{"compound": "amorphous InGaZnO4 with a low mass density of 5.53 g cm⁻³", "system": "O atom (of a hydroxyl; neighbours Ga at 1.90 Å (which has 4 O), Ga at 2.06 Å (5 O); H at 1.002 Å; 1.0 Å from the defect) at an O vacancy holding two H (charge +2; as one H on metal and a hydroxyl; the missing O was bonded to 1 Ga and 2 Zn; nearest metals Ga at 2.1 Å, Zn at 2.2 Å, Zn at 2.5 Å, Zn at 3.3 Å and Ga at 3.9 Å)", "method": "LAK ΔSCF on r2SCAN geometries", "remark": "a learned potential made the glass; without the cell's charged background, about 0.2 eV higher per unit of positive charge", "ΔBE(O 1s) relative to the O mean in the defect-free film [eV]": 1.96}